Simulation summary

Crystal & Space group & Case & Functional & Remark & Result & expt. \\
\hline
Al2ZnNi & #11 & - & DFT-PBE & - & density of states within about 0.2 eV of the Fermi level 0.307 states/eV per atom & - \\
Co3VN & #221 & +1.5% biaxial strain in the (001) plane & RPBE & - & density of states within about 0.2 eV of the Fermi level 1.014 states/eV per atom; spin polarisation near the Fermi level 35.28 %; largest spin moment on one atom 1.421 μB & - \\
NbRuSr2O6 & #87 & +1.5% biaxial strain in the (001) plane, other dimensions held & DFT-PBE & - & density of states within about 0.2 eV of the Fermi level 0.356 states/eV per atom; spin polarisation near the Fermi level -63.57 %; largest spin moment on one atom 0.634 μB & - \\
SnNbBa2O6 & #123 & +1.5% biaxial strain in the (001) plane, other dimensions held & DFT-PBE & - & density of states within about 0.2 eV of the Fermi level 0.106 states/eV per atom; mean in-plane stress, positive in tension 4.475 GPa & - \\
InAlSe3 & P63/mmc & on the lattice of YAlSe3 & DFT-PBEsol & doubtful & density of states within about 0.2 eV of the Fermi level 0.021 states/eV per atom & - \\
MoWGeSi3 & #8 & +3% biaxial strain in the (001) plane & DFT (LDA) & - & density of states within about 0.2 eV of the Fermi level 0.178 states/eV per atom & - \\
ReWS4 & #8 & +1.5% biaxial strain in the (100) plane & PBE+D3(BJ) & - & density of states within about 0.2 eV of the Fermi level 0.477 states/eV per atom; energy relative to the unstrained cell 4.625 meV/atom; mean in-plane stress, positive in tension 2.744 GPa & - \\
NbWCaKO6 & #216 & at 10 GPa & DFT-PBEsol & - & density of states within about 0.2 eV of the Fermi level 0.221 states/eV per atom & - \\
InBBi2 & #160 & on the lattice of InBSb2 & DFT (r2SCAN) & - & density of states within about 0.2 eV of the Fermi level 0.226 states/eV per atom; mean Fermi velocity 5.278 10⁵ m/s & - \\
PtRh & #166 & -3% biaxial strain in the (10-10) plane & DFT-PBE & - & density of states within about 0.2 eV of the Fermi level 1.649 states/eV per atom; mean Fermi velocity 4.256 10⁵ m/s; energy relative to the unstrained cell 35.31 meV/atom; mean in-plane stress, positive in tension -13.36 GPa & - \\
InBP2 & #156 & - & DFT (LDA) & - & density of states within about 0.2 eV of the Fermi level 0.142 states/eV per atom & - \\
ThIr2 & Fd-3m & - & AM05 & - & density of states within about 0.2 eV of the Fermi level 0.955 states/eV per atom & - \\
BiPbAu4 & #216 & -1.6% biaxial strain in the (001) plane & DFT-PBE & - & density of states within about 0.2 eV of the Fermi level 0.349 states/eV per atom; mean in-plane stress, positive in tension -0.926 GPa & - \\
Pd4TiCaP4 & #12 & - & DFT-PBEsol & - & density of states within about 0.2 eV of the Fermi level 0.467 states/eV per atom & - \\
B2 LiMg & - & - & DFT-PBE & - & density of states within about 0.2 eV of the Fermi level 0.413 states/eV per atom; mean Fermi velocity 8.966 10⁵ m/s & - \\
ZrSi3C2Ge2 & #156 & - & r2SCAN+rVV10 & - & density of states within about 0.2 eV of the Fermi level 0.251 states/eV per atom & - \\
In3AsSb2 & P3m1 & - & DFT-PBE & doubtful & density of states within about 0.2 eV of the Fermi level 0.041 states/eV per atom & - \\
Mo3Ag & P2/m & - & DFT-PBEsol & - & density of states within about 0.2 eV of the Fermi level 0.805 states/eV per atom; mean Fermi velocity 3.878 10⁵ m/s & - \\
rock-salt TaC & - & - & MS2 & - & density of states within about 0.2 eV of the Fermi level 0.302 states/eV per atom; mean Fermi velocity 10.03 10⁵ m/s; shear modulus (Hill average) 226.4 GPa; Young's modulus (Hill average) 558.1 GPa; elastic constant C11 764.9 GPa; elastic constant C12 139.6 GPa & shear modulus 220 GPa (B1, 300 K), Young's modulus 560 GPa, C11 595 GPa (B1, single crystal, ultrasonics), C12 150 GPa (B1, single crystal, neutron data) \\
PbSn & I-4m2 & at 1 GPa & DFT (r2SCAN) & - & density of states within about 0.2 eV of the Fermi level 0.518 states/eV per atom; mean Fermi velocity 12.45 10⁵ m/s & - \\
TaRu & P4/mmm & - & DFT-PBEsol & - & density of states within about 0.2 eV of the Fermi level 1.012 states/eV per atom; mean Fermi velocity 4.799 10⁵ m/s & - \\
Fe3CoB4 & Pm & +3% uniaxial strain along [010] & RPBE & - & density of states within about 0.2 eV of the Fermi level 0.700 states/eV per atom; spin polarisation near the Fermi level -70.42 %; largest spin moment on one atom 1.314 μB & - \\
ReMoS4 & #187 & on the lattice of MoReSe4 & DFT (LDA) & - & density of states within about 0.2 eV of the Fermi level 0.486 states/eV per atom & - \\
VNb4C2N3 & #187 & -2.25% uniaxial strain along [11-20], other dimensions held & DFT (LDA) & - & density of states within about 0.2 eV of the Fermi level 0.473 states/eV per atom & - \\
MoWP2Br2 & #187 & at 1 GPa & r2SCAN+rVV10 & - & density of states within about 0.2 eV of the Fermi level 0.979 states/eV per atom & - \\
TiNiGeSi & Pm & - & DFT-PBEsol & - & density of states within about 0.2 eV of the Fermi level 0.597 states/eV per atom & - \\
Ni2PtIrSi4 & #6 & +2.4% biaxial strain in the (100) plane & RPBE & - & density of states within about 0.2 eV of the Fermi level 0.340 states/eV per atom & - \\
NiHfGe2Si2 & #22 & - & DFT (r2SCAN) & - & density of states within about 0.2 eV of the Fermi level 0.537 states/eV per atom & - \\
hcp Mg & P63/mmc & - & DFT-PBE & - & density of states within about 0.2 eV of the Fermi level 0.371 states/eV per atom; mean Fermi velocity 10.61 10⁵ m/s & - \\
Co2Mo & #227 & - & DFT-PBE & - & density of states within about 0.2 eV of the Fermi level 1.579 states/eV per atom; spin polarisation near the Fermi level -34.30 %; largest spin moment on one atom 0.798 μB & - \\
Hf2V2WMo & C2/m & - & DFT-PBE & - & density of states within about 0.2 eV of the Fermi level 1.158 states/eV per atom; shear modulus (Hill average) 54.57 GPa; Young's modulus (Hill average) 148.7 GPa & - \\
Ga4P3As & R-3m & - & RPBE & - & density of states within about 0.2 eV of the Fermi level 0.483 states/eV per atom & - \\